Computed values

With DFT (r2SCAN), we obtain for a (10-10)-oriented slab of intermetallic PdAuSn2 (approx. thickness 15 Å, Sb instead of the outermost Sn) (remark: doubtful) a density of electronic states g(E) within roughly 0.2 eV on either side of the Fermi level of 0.482 states/eV per atom.
With DFT-PBEsol, we obtain for the intermetallic Fe2CoPt(001) surface (Cmcm) (4.1 Å thick layer) a density of electronic states g(E) within roughly 0.2 eV on either side of the Fermi level of 0.838 states/eV per atom, a spin polarization around the Fermi energy of -53.24 % and a largest on-site spin moment of 2.998 Bohr magnetons.
With vdW-DF-cx, we obtain for a two-dimensional crystal of tantalum tungsten sulfide (TaWS4) (Cm) (2-layer slab) a density of electronic states g(E) within roughly 0.2 eV on either side of the Fermi level of 0.411 states/eV per atom.
With DFT (r2SCAN), we obtain for the (10-10) facet of hafnium titanium carbide (Hf2TiC3) (P-3m1) (8.4 Å thick layer) a density of electronic states g(E) within roughly 0.2 eV on either side of the Fermi level of 0.494 states/eV per atom.
Calculations on the B2 CoTi(110) surface (Pm-3m) (4.2 Å thick layer) with DFT-PBE (remark: doubtful) yield a density of electronic states g(E) within roughly 0.2 eV on either side of the Fermi level of 0.985 states/eV per atom.
Calculations on C54 TiGe2 (Fddd) with DFT (r2SCAN) yield a density of electronic states g(E) within roughly 0.2 eV on either side of the Fermi level of 0.327 states/eV per atom.
Calculations on beryllium iron cobalt silicide (BeFeCoSi) (F-43m) with DFT-PBEsol yield a density of electronic states g(E) within roughly 0.2 eV on either side of the Fermi level of 0.567 states/eV per atom, an average band velocity magnitude at EF of 3.701 10⁵ m/s, an arithmetic mean of the Voigt and Reuss shear moduli of 151.4 GPa, a Hill-averaged Young's modulus of 378.0 GPa, a second-order elastic constant C11 of 417.0 GPa and a second-order elastic constant C12 of 166.8 GPa.
Calculations on a two-dimensional crystal of hafnium vanadium sulfide (HfVS4) (P2/m) (2-layer slab) with DFT (LDA) yield a density of electronic states g(E) within roughly 0.2 eV on either side of the Fermi level of 0.594 states/eV per atom, a spin polarization around the Fermi energy of 51.95 % and a largest on-site spin moment of 0.725 Bohr magnetons.
Calculations on the (10-10) facet of gold copper germanide (AuCuGe2) (P-3m1) (13.7 Å thick layer) with DFT-PBEsol (remark: doubtful) yield a density of electronic states g(E) within roughly 0.2 eV on either side of the Fermi level of 0.361 states/eV per atom.
Calculations on the ordered PdGe0.5Si0.5(010) surface (Pmc2_1) (6.3 Å thick layer) with DFT-PBE (remark: doubtful) yield a density of electronic states g(E) within roughly 0.2 eV on either side of the Fermi level of 0.329 states/eV per atom.
Calculations on a (100)-oriented slab of vanadium(IV) oxide (approx. thickness 11 Å, S instead of the outermost O) with DFT-PBEsol yield a density of electronic states g(E) within roughly 0.2 eV on either side of the Fermi level of 0.485 states/eV per atom, a spin polarization around the Fermi energy of 71.28 % and a largest on-site spin moment of 0.912 Bohr magnetons.
With DFT-PBEsol, we obtain for the (100) facet of titanium platinum silicide (TiPtSi2) (Pmn2_1) (7.1 Å thick layer) a density of electronic states g(E) within roughly 0.2 eV on either side of the Fermi level of 0.606 states/eV per atom.
With DFT-PBE, we obtain for the MnP-type nickel monosilicide(001) surface (8.4 Å thick layer) a density of electronic states g(E) within roughly 0.2 eV on either side of the Fermi level of 0.523 states/eV per atom.
Calculations on zirconium silver zinc carbide (ZrAgZnC2) (I-4m2) with r2SCAN+D3(BJ)-ATM yield a density of electronic states g(E) within roughly 0.2 eV on either side of the Fermi level of 0.405 states/eV per atom.
Calculations on the (001) surface of HfTi2N3 (Immm) (18.5 Å film) with DFT (LDA) yield a density of electronic states g(E) within roughly 0.2 eV on either side of the Fermi level of 0.430 states/eV per atom.
With PW91, we obtain for the ordered Ta0.5Nb0.5(010) surface (Cmme) (9.4 Å thick layer) a density of electronic states g(E) within roughly 0.2 eV on either side of the Fermi level of 1.435 states/eV per atom.
Calculations on the (10-10) surface of anti-CdI2-type Ti2O (P-3m1) (5.2 Å film) with DFT (LDA) yield a density of electronic states g(E) within roughly 0.2 eV on either side of the Fermi level of 1.577 states/eV per atom.
With PW91, we obtain for the (100) surface of SnP (I4mm) (5.7 Å film) a density of electronic states g(E) within roughly 0.2 eV on either side of the Fermi level of 0.673 states/eV per atom.
With DFT-PBE, we obtain for the (010) facet of iron gallium nitride (Fe2GaN3) (Imm2) (9.4 Å thick layer) (remark: doubtful) a density of electronic states g(E) within roughly 0.2 eV on either side of the Fermi level of 0.723 states/eV per atom.
Calculations on a two-dimensional crystal of niobium(IV) selenide (P6_3/mmc) (4-layer slab) with DFT-PBE yield a density of electronic states g(E) within roughly 0.2 eV on either side of the Fermi level of 0.868 states/eV per atom.
Calculations on the intermetallic RhCo(10-10) surface (P6_3/mmc) (9.1 Å thick layer) with WC yield a density of electronic states g(E) within roughly 0.2 eV on either side of the Fermi level of 1.355 states/eV per atom, a spin polarization around the Fermi energy of -19.63 % and a largest on-site spin moment of 1.860 Bohr magnetons.
With DFT (LDA), we obtain for a sheet of TiZrNTe2 (R3m) (2 layers) a density of electronic states g(E) within roughly 0.2 eV on either side of the Fermi level of 0.408 states/eV per atom.
Calculations on the (100) surface of TiMoN (I-4m2) (8.5 Å film) with DFT (LDA) yield a density of electronic states g(E) within roughly 0.2 eV on either side of the Fermi level of 0.757 states/eV per atom.
With DFT (LDA), we obtain for the intermetallic VMn(110) surface (Pm-3m) (4.1 Å thick layer) (remark: doubtful) a density of electronic states g(E) within roughly 0.2 eV on either side of the Fermi level of 1.280 states/eV per atom.
Calculations on titanium vanadium silicide (TiVSi4) (F222) with DFT-PBEsol yield a density of electronic states g(E) within roughly 0.2 eV on either side of the Fermi level of 0.325 states/eV per atom.
Calculations on a (110) film of HfC (about 14 Å thick, with Zr for the outermost Hf) with DFT-PBEsol (remark: doubtful) yield a density of electronic states g(E) within roughly 0.2 eV on either side of the Fermi level of 0.309 states/eV per atom.
With DFT-PBEsol, we obtain for Nb2CN (Imm2) a density of electronic states g(E) within roughly 0.2 eV on either side of the Fermi level of 0.428 states/eV per atom.
Calculations on the rock-salt scandium monoantimonide(001) surface (14.7 Å thick layer) with DFT-PBEsol yield a density of electronic states g(E) within roughly 0.2 eV on either side of the Fermi level of 0.177 states/eV per atom.
With PBEsol+SOC, we obtain for the indium metal(0001) surface (P6_3/mmc) (19.0 Å thick layer) a density of electronic states g(E) within roughly 0.2 eV on either side of the Fermi level of 0.491 states/eV per atom.
Calculations on the (010) facet of cobalt copper silicide (CoCuSi2) (Pmc2_1) (5.7 Å thick layer) with WC yield a density of electronic states g(E) within roughly 0.2 eV on either side of the Fermi level of 0.630 states/eV per atom.
Calculations on the TiSiGe(110) surface (F222) (8.4 Å thick layer) with DFT-PBEsol yield a density of electronic states g(E) within roughly 0.2 eV on either side of the Fermi level of 0.568 states/eV per atom.
With vdW-DF-C09, we obtain for the (110) facet of scandium vanadium silicide (ScVSi4) (F222) (8.4 Å thick layer) a density of electronic states g(E) within roughly 0.2 eV on either side of the Fermi level of 0.724 states/eV per atom.